Calculations on substitutional Hf on the Sn site (HfSn) in cassiterite (stannic oxide) (electrically neutral, 1x10^20 defects/cc) with r2SCAN + T-matrix and Boltzmann transport (remark: this method missed its lab check) yield a lattice thermal conductivity perpendicular to the c axis at 300 K of 33.4 W/(m·K) and a κL ∥ c at 300 K of 48.5 W/(m·K). With PBE0-D4//rev-vdW-DF2, we obtain for solid Al(NMe3)2Cl3 (molecular crystal, space group Pnma, 4 formula units per primitive cell) (remark: the same calculation in rev-vdW-DF2 missed its lab check on differences between like compounds) a sublimation energy at 0 K without ZPE of 86.5 kJ/mol, an enthalpy of sublimation at 298 K, estimated as the static sublimation energy minus 2RT of 81.5 kJ/mol and a change in D4 dispersion energy on sublimation (static, gas minus crystal) of 88.7 kJ/mol. With r2SCAN+rVV10//rev-vdW-DF2, we obtain for the surface reaction NH2N(ads) → NH2(ads) + N(ads) on ε-TaN(10-11) with N termination (remark: the same calculation in rev-vdW-DF2 missed its lab check) an activation energy from the adsorbed reactant of 0.49 eV. Calculations on wurtzite-type Al0.75Sc0.25N with gallium substituted on 8.33% of the cation sites ((0001) film, +2% biaxial strain, one Al32Sc12Ga4N48 SQS, lowest-barrier unconstrained switching path found, 48 f.u.) with GGA-PBEsol (remark: not checked against measurements) yield a barrier height for polarization switching of 57.6 meV per formula unit. Calculations on B on Si's site next to interstitial C in 4H-SiC (P63mc) (4H polytype, charge 0, spin 1/2, on the hexagonal site of Si, about Cs symmetry, nucleus: C with 1 C at 1.52 Å and 3 Si at 1.86 to 1.99 Å, 1.52 Å from the atom with the most spin) with DD-PBE0 on HSE06 geometries yield an isotropic HFCC for ¹³C of -19.4 MHz, a ¹³C anisotropic hyperfine parameter b (A∥ = a + 2b) of 2.73 MHz and an integrated spin magnetization in the atom's Voronoi volume of 0.028 electrons. Calculations on subsurface H_i in Ir(100) (areal hydrogen concentration 1.7 nm⁻², lowest-energy configuration with the atom 2.15–4.3 Å below the surface) with rev-vdW-DF2 (remark: the real surface reconstructs, unlike this one) yield a smallest of the three hydrogen vibration frequencies in the rigid-lattice approximation of 363 cm^-1, a median of the three hydrogen vibration frequencies in the rigid-lattice approximation of 399 cm^-1 and a H vibrational frequency (highest of three modes, frozen lattice) of 433 cm^-1. Calculations on O transfer to the surface (MoO2Cl2* → MoOCl2* + O*) on the Si-terminated (112) slab of tetragonal MoSi2 with a preadsorbed Cl layer of 8.1 atoms nm⁻² (surface cell area 1.24 nm²) with harmonic transition-state theory on rev-vdW-DF2 (remark: this method missed its lab check on clean surfaces' barriers; the surface itself rearranges; the layer rearranges into a higher form than its reference, and a lower one may exist; it may split as it lands; the layer has a lower arrangement that the search missed; may include a further rebuilding of the surface; may be too fast, as any rise to the separated fragments isn't counted) yield a log₁₀ of the forward rate constant kf (s⁻¹) at 200 °C of 9.9, a log₁₀ of the forward rate constant kf (s⁻¹) at 300 °C of 10.4 and a log₁₀ of the forward rate constant kf (s⁻¹) at 400 °C of 10.8. Calculations on the gas-phase reaction BMe3 + H2S → BMe2(SH) + CH4 with PBE0-D3(BJ) yield an absolute value of the TS imaginary frequency of 920 cm^-1, a d(S-H) of the breaking bond in the transition state of 1.613 Å, a d(B-C) of the breaking bond in the transition state of 1.754 Å, a length of the incipient C-H bond at the first-order saddle point of 1.442 Å and a length of the incipient B-S bond at the first-order saddle point of 2.104 Å.